TaMnNi5Rh (Pmmm) was studied in DFT-PBEsol, where its V/N equals 12 A^3/atom.